DFT results

Task: estimate the PBEsol on r2SCAN+rVV10 geometries result for perovskite SrTiO3 with 6 Pb for Sr in 8 formula units (one quasi-random cell, stress-free, space group P4mm, pseudocubic axes a ≤ b ≤ c) (remark: not checked against measurements).
Answer: avg. Ti Born effective charge (BEC, aa component) 6.45 e, mean titanium dynamical effective charge along the b axis 6.45 e, mean Born effective charge Z*cc of Ti 5.37 e, avg. O Born effective charge (BEC, aa component) -3.30 e, mean oxygen dynamical effective charge along the b axis -3.30 e and mean Born effective charge Z*cc of O -2.90 e